Simulation summary

When trigonal LaSr2Sb2 (P-3m1) is calculated with r2SCAN+rVV10, the site moments (La) is 0.05 μB and the site moments (Sr) is 0.04 μB.

When triclinic CuPbK2F8 (P-1) is calculated with r²SCAN, the site moments (Cu) is 0.73 μB.

When rhombohedral Cu2Fe7Y3 (R-3m) is calculated with r²SCAN, the site moments (Cu) is 0.07 μB.

When cubic GaPtMnV (F-43m) is calculated with r²SCAN, the site moments (V) is -2.27 μB, the site moments (Mn) is 3.66 μB and the site moments (Pt) is 0.14 μB.

We ran r²SCAN on cubic GaMnCrTa (F-43m) and found that its site moments (Ta) is -0.40 μB, its site moments (Cr) is 2.46 μB, its site moments (Mn) is 1.00 μB and its site moments (Ga) is -0.05 μB.

We ran r2SCAN+U on rhombohedral WMn3O6 (R3) and found that its site moments (W) is 0.10 μB.

We ran r2SCAN+rVV10 on hexagonal Bi2FeGd6 (P-62m) and found that its site moments (Fe) is -2.78 μB and its site moments (Bi) is -0.09 μB.

When orthorhombic GaAg2Ba6 (Fmmm) is calculated with r2SCAN+rVV10, the site moments (Ga) is 0.09 μB.